{"formula": "isolated Sn adatom at the A step of stepped Ti(0001) (square microfacet)", "xc": "transition-state theory on r2SCAN+rVV10 with PBEsol's prefactor", "remark": "this method missed its lab check on barriers; the prefactor is assumed, and may be tenfold off", "rate constant k(25 °C) per path for descent of the step by the exchange mechanism [s⁻¹]": 1.7e+09, "rate constant k(100 °C) per path for descent of the step by the exchange mechanism [s⁻¹]": 6.9e+09, "rate constant k(250 °C) per path for descent of the step by the exchange mechanism [s⁻¹]": 3.3e+10, "rate constant k(400 °C) per path for descent of the step by the exchange mechanism [s⁻¹]": 8e+10}
{"formula": "a single Cu adatom at a B step (with a triangular microfacet) of Mg(0001)", "xc": "transition-state theory on RPBE with r2SCAN+rVV10's prefactor", "remark": "the same calculation in r2SCAN+rVV10 missed its lab check on barriers; the adatom is metastable, as it's lower once it enters or rearranges the surface; the prefactor is assumed, and may be tenfold off; only a scale, as the barrier is under 3 kT", "rate constant k(25 °C) per path for descent of the step by the exchange mechanism [s⁻¹]": 9.6e+11, "rate constant k(100 °C) per path for descent of the step by the exchange mechanism [s⁻¹]": 1.1e+12, "rate constant k(250 °C) per path for descent of the step by the exchange mechanism [s⁻¹]": 1.3e+12, "rate constant k(400 °C) per path for descent of the step by the exchange mechanism [s⁻¹]": 1.5e+12}
{"formula": "single Al adatom at a close-packed step of Nb(110)", "xc": "transition-state theory on RPBE with PBEsol's prefactor", "remark": "the same calculation in r2SCAN+rVV10 missed its lab check on barriers; the slab's magnetism may be an artefact; the prefactor is assumed, and may be tenfold off", "rate constant k(25 °C) per path for descent of the step by the exchange mechanism [s⁻¹]": 1e+06, "rate constant k(100 °C) per path for descent of the step by the exchange mechanism [s⁻¹]": 2.1e+07, "rate constant k(250 °C) per path for descent of the step by the exchange mechanism [s⁻¹]": 6.4e+08, "rate constant k(400 °C) per path for descent of the step by the exchange mechanism [s⁻¹]": 4.3e+09}
{"formula": "isolated Ta adatom at the A step of stepped Rh(111) (square microfacet)", "xc": "transition-state theory on PBEsol", "remark": "the same calculation in r2SCAN+rVV10 missed its lab check on barriers; the adatom is metastable, as it's lower once it enters or rearranges the surface; the prefactor is assumed, and may be tenfold off", "rate constant k(25 °C) per path for descent of the step by the exchange mechanism [s⁻¹]": 2.5e+07, "rate constant k(100 °C) per path for descent of the step by the exchange mechanism [s⁻¹]": 2.5e+08, "rate constant k(250 °C) per path for descent of the step by the exchange mechanism [s⁻¹]": 3.5e+09, "rate constant k(400 °C) per path for descent of the step by the exchange mechanism [s⁻¹]": 1.5e+10}
{"formula": "single Cr adatom at a close-packed step of Au(100)", "xc": "transition-state theory on RPBE with r2SCAN+rVV10's prefactor", "remark": "the same calculation in r2SCAN+rVV10 missed its lab check on barriers; the prefactor is assumed, and may be tenfold off", "rate constant k(25 °C) per path for descent of the step by the exchange mechanism [s⁻¹]": 3.5e+09, "rate constant k(100 °C) per path for descent of the step by the exchange mechanism [s⁻¹]": 1.5e+10, "rate constant k(250 °C) per path for descent of the step by the exchange mechanism [s⁻¹]": 7.3e+10, "rate constant k(400 °C) per path for descent of the step by the exchange mechanism [s⁻¹]": 1.8e+11}
{"formula": "Fe/Pd(111) (single adatom, B step, triangular microfacet)", "xc": "transition-state theory on PBEsol", "remark": "the same calculation in r2SCAN+rVV10 missed its lab check on barriers; the adatom is metastable, as it's lower once it enters or rearranges the surface; the prefactor is assumed, and may be tenfold off", "rate constant k(25 °C) per path for descent of the step by the exchange mechanism [s⁻¹]": 4.7e+10, "rate constant k(100 °C) per path for descent of the step by the exchange mechanism [s⁻¹]": 1.1e+11}
{"formula": "isolated Ag adatom at the A step of stepped Ni(111) (square microfacet)", "xc": "transition-state theory on r2SCAN+rVV10 with RPBE's prefactor", "remark": "this method missed its lab check on barriers; the prefactor is assumed, and may be tenfold off", "rate constant k(25 °C) per path for descent of the step by the exchange mechanism [s⁻¹]": 0.11, "rate constant k(100 °C) per path for descent of the step by the exchange mechanism [s⁻¹]": 44, "rate constant k(250 °C) per path for descent of the step by the exchange mechanism [s⁻¹]": 41000, "rate constant k(400 °C) per path for descent of the step by the exchange mechanism [s⁻¹]": 1.8e+06}
{"formula": "a single Sb adatom at a close-packed step of V(110)", "xc": "transition-state theory on RPBE with PBEsol's prefactor", "remark": "the same calculation in r2SCAN+rVV10 missed its lab check on barriers; the prefactor is assumed, and may be tenfold off", "rate constant k(25 °C) per path for descent of the step by the exchange mechanism [s⁻¹]": 2.9e+07, "rate constant k(100 °C) per path for descent of the step by the exchange mechanism [s⁻¹]": 2.5e+08, "rate constant k(250 °C) per path for descent of the step by the exchange mechanism [s⁻¹]": 3e+09, "rate constant k(400 °C) per path for descent of the step by the exchange mechanism [s⁻¹]": 1.2e+10}